{"compound": "orthorhombic BaSrCa2Bi2S", "space_group": "No. 42", "method": "DFT (LDA)", "remark": "doubtful: it includes the strain energy of another functional's geometry", "energy relative to the composition-weighted average of Sr2Ca2Bi2S and Ba2Ca2Bi2S in their I4/mmm forms [meV atom⁻¹]": 1.045}